DFT results

C [Ia-3], (001) slab, H-terminated 6.7 Å slab / HSE06@PBE / ionization energy: 4.19 eV